Calculated properties

Within DFT-LDA, Pb2TiSnO6 (Pmm2) (+0.75% biaxial strain in the (001) plane) is found to have a computed band gap of 1.91 eV.